[DFT-PBEsol] Ti₅Ag₂C₃ in R3̄m: volume = 13.0 Å³ per atom
[DFT-HSE06] CeThO₄ in R3̄m: volume = 13.8 Å³ per atom